Computed values

2H-MoTe2 [P63/mmc], +0.75% biaxial strain in the (11-20) plane | rVV10 (remark: doubtful) | average electron effective mass: 0.56 m_e